DFT results

At the rev-vdW-DF2 level, the reaction RuCp2* → Ru(cyclo[CCHCHCHCH])(Cp)* + H* on Ru(0001) precovered with 3.8 NH per nm² (1.59 nm² cell) (remark: this method missed its lab check on clean surfaces' barriers) shows an activation barrier relative to the adsorbed reactant of 0.40 eV. According to r2SCAN+rVV10//rev-vdW-DF2, Ir(C2H4)2(acac)* → Ir(C2H4)2* + acac* on Ir(111) (acac: acetylacetonate) (remark: the same calculation in rev-vdW-DF2 missed its lab check; it probably has a faster way to split; DFT didn't follow the whole path) has an activation barrier relative to the adsorbed reactant of 0.47 eV and a transition-state level on the energy profile, with the gas-phase reactant as zero of -2.59 eV.